First-principles data

crystal & symmetry & functional & energy of mixing from Cu2ZnGeTe4 and Cu2ZnGeSe4 in the I-42m structure [meV/atom] \\
\hline
ZnCu₂GeTe₃Se & Cm, no. 8 & r2SCAN & 10.90 \\